DFT results

formula	space group	theory	remark	result
Zr₂PbSnO₆	No. 123	DFT-PBE	-	heat of formation -2.40 eV per atom
PdFe	No. 221	DFT-PBEsol	not the ground state	density 9.992 g cm⁻³; mean distance to the closest neighbouring atom 2.597 Å; unit-cell parameter a 2.999 Å; minimum distance from Pd to any other atom 2.597 Å